First-principles data

Within r2SCAN+rVV10, monoclinic Ge$_3$As$_2$P (C2/m) is found to have a D$_{calc}$ of 4.83 g/cm3, an energy above the lowest-energy combination of other phases of 1 meV per atom and a cohesive energy E$_c$ of 3.68 eV atom⁻¹.